DFT results

| Formula | Symmetry | Functional | Magnetic moment [μB/atom] |
|---|---|---|---|
| Y2RuO6 | P21/c | r2SCAN meta-GGA | 0.00 |
| Sr3FeO4F | I4/mcm | r²SCAN+U | 0.00 |
| Zr4CN | Imma | r2SCAN meta-GGA | 0.07 |
| MgV8(PO4)12 | P1 | r²SCAN+U | 0.09 |
| EuMnRhGe2 | I-4m2 | r2SCAN meta-GGA | 0.00 |
| V7Co6 | R-3m | r2SCAN meta-GGA | 0.00 |
| Sr3CoTi2O9 | P-3m1 | r²SCAN+U | 0.00 |
| RbCeSe4 | P4/nbm | r²SCAN+rVV10 | 0.17 |
| Sr2La6Cu3IrO16 | C2/m | r2SCAN meta-GGA | 0.07 |
| PdCr2S4 | Fd-3m | r2SCAN meta-GGA | 0.66 |
| Ti5W | P-62m | r2SCAN meta-GGA | 0.16 |
| Ni2Pd3Cu3 | Immm | r2SCAN meta-GGA | 0.24 |
| USiPO | Pmc21 | r2SCAN meta-GGA | 0.00 |
| Y4AuN3 | P63/mmc | r2SCAN meta-GGA | 0.14 |
| Nb4VGa3 | I4/mcm | r2SCAN meta-GGA | 0.00 |
| Na3Mn3GeO8 | C2/m | r²SCAN+U | 0.27 |
| Sc6CoRu5 | Immm | r2SCAN meta-GGA | 0.00 |
| La2NiIrO6 | P21/c | r²SCAN+U | 0.10 |
| Zr4CoNiSb2 | Pm | r2SCAN meta-GGA | 0.00 |
| TlMnFe2Cl8 | P1 | r²SCAN+U+rVV10 | 0.33 |
| MoSBr3 | C2/c | r²SCAN+U+rVV10 | 0.00 |
| NaGdMo2O8 | I-4 | r2SCAN meta-GGA | 0.58 |
| KCuHgCl5 | C2/c | r²SCAN+U+rVV10 | 0.00 |
| FeIn2Te4 | I-4 | r²SCAN+rVV10 | 0.00 |
| CsNaRhCl6 | P312 | r²SCAN+rVV10 | 0.00 |
| Y2FeZn | P4/mmm | r2SCAN meta-GGA | 0.44 |
| HfCoPdGa | F-43m | r2SCAN meta-GGA | 0.00 |
| GdSeF | P4/nmm | r2SCAN meta-GGA | 0.00 |
| W2MnFe3 | R-3m | r2SCAN meta-GGA | 0.00 |
| Zr7Co2Se2 | Imm2 | r2SCAN meta-GGA | 0.00 |
| Sr2NiPt4Si3 | P-4m2 | r2SCAN meta-GGA | 0.00 |
| K2BrF8 | C2/m | r2SCAN meta-GGA | 0.09 |